Simulation summary

Task: estimate the DFT (PBE) result for ordered Sn₀.₃₇₅Si₀.₁₂₅Ge₀.₅ [P3m1] (-1.5% biaxial strain parallel to (112̄0)).
Answer: mean in-plane normal stress in the tension-positive convention -1.183 GPa